DFT results

1. NiRuGe (space group No. 8): DFT (r2SCAN) nearest neighbours (Ni–Ge) 2.39 Å, nearest neighbours (Ru–Ge) 2.43 Å, nearest neighbours (Ni–Ni) 2.50 Å